DFT results

Crystal & Space group & System & Theory & Remark & Highest zone-center phonon [cm⁻¹] \\
\hline
rhombohedral RbBrF$_2$ & R$\bar{3}$m & - & HSE06 & without LO-TO splitting & 476 \\
trigonal LiCu$_3$SSe & P3m1 & - & r²SCAN & without LO-TO splitting & 416 \\
trigonal TaW$_2$Mo$_2$C$_5$ & P3m1 & - & GGA-PBEsol & without LO-TO splitting & 735 \\
tetragonal Mg$_2$Zn$_3$S$_5$ & I$\bar{4}$m2 & - & GGA-PBEsol & without LO-TO splitting & 420 \\
alpha-diarsenic triselenide & - & (010)-plane biaxial strain: +0.75% & r²SCAN+D3(BJ) & without LO-TO splitting & 283 \\
RbAlPH & P63mc & - & GGA-PBEsol & without LO-TO splitting & 1662 \\
Zr4GaC2S & P-6m2 & - & SevenNet-0 (machine-learned potential) & without LO-TO splitting & 449 \\
Ba2SrRuO6 & I4/m & -1.5% biaxial strain in the (001) plane, other dimensions held & GGA-PBEsol & not the ground state; without LO-TO splitting & 750 \\
rhombohedral In$_3$GaAlN$_5$ & R3m & - & PET-OMAD-S (machine-learned potential) & without LO-TO splitting & 750 \\
InAl3PSb3 & R3m & - & LDA & without LO-TO splitting & 364 \\
hexagonal MnGe (manganese monogermanide) & P6/mmm & at the lattice parameters of MnSn & PET-OMat-S (machine-learned potential) & without LO-TO splitting & 218 \\
tetragonal Mg$_4$ZnO$_5$ & I4/m & - & PET-MAD-S 1.6 (machine-learned potential) & without LO-TO splitting & 530 \\